Formula & Space group & Theory & Work function [eV] \\
\hline
V$_4$CuS$_8$(100) & #216 & r²SCAN & 5.71 \\